[r2SCAN] rock-salt CsCl in Fm-3m: crystal density = 3.248 g/cm3, average nearest-neighbor distance ⟨d_NN⟩ = 3.504 Å, length of lattice vector a = 7.008 Å, average nearest-neighbor distance at the 6-coordinate Cs site = 3.504 Å; vs measured: density = 3.23 g/cm³ (halite type, high-temperature phase), a = 7.034 Å (rock-salt)
[rVV10] ordered W0.5Mo0.5Te2 in P-6m2: length of lattice vector a = 3.597 Å, c-axis lattice parameter = 14.24 Å, crystal density = 8.220 g/cm3, average nearest-neighbor distance ⟨d_NN⟩ = 2.767 Å